Crystal & Space group & System & Method & Volume [Å³/atom] \\
\hline
CoTi2Se4 & C2/m & - & PBEsol & 17.2 \\
LiICl2 & P63/mmc & at 1 GPa & rSCAN & 25.9 \\
HfTi7O16 & P1 & +2% uniaxial strain along [001] & GFN1-xTB (tight binding) & 9.9 \\
Cs6Cu4KP4Rb & #8 & - & PBEsol & 30.2 \\